Simulation summary

Q: What does hybrid DFT (HSE06) give for a Zr atom occupying a Mg lattice site in sellaite (MgF2)?
A: The spectral width of the emission at room temperature (h⁺ capture, initial q = +1) is 0.84 eV.

Q: What does DFT (r2SCAN) give for low-density amorphous InGaZnO4 (5.53 g/cm³) containing one interstitial N2 molecule (0 charge state, N2 molecule, neither N coordinated to a metal cation) (remark: a learned potential made the glass)?
A: The bond distance R_N–N is 1.092 Å, the wavenumber of the highest harmonic normal mode of the defect in a frozen host is 2423 cm-1 and the average net Bader charge on that N is -0.01 e.

Task: estimate the PBEsol ΔSCF on r²SCAN+rVV10 geometries result for a C atom (bonded to H and 2 C; the highest in binding energy of 3 such; one of 2 alike) of gaseous toluene (isolated gas-phase molecule).
Answer: C 1s CEBE (vs. vacuum, calibrated to one measured line) 290.23 eV and XPS chemical shift of C 1s vs. C bonded to 4 H in CH4(g) -0.61 eV

Q: What does hybrid DFT (HSE06) give for a F substitutional in cubic diamond (C) (charge +2, spin 1/2, about C3v symmetry, nucleus: C with 4 C at 1.53 to 1.55 Å, 2.53 Å from the atom with the most spin, mean of 3 alike, the higher in isotropic coupling's size of 2 such)?
A: The A(¹³C) principal value (smallest in magnitude) is 8.91 MHz, the ¹³C hyperfine principal value A2 (intermediate in magnitude) is 9.91 MHz, the ¹³C hyperfine principal value Azz (largest in magnitude) is 11.9 MHz and the core-polarization correction to the ¹³C Fermi-contact hyperfine coupling is -0.23 MHz.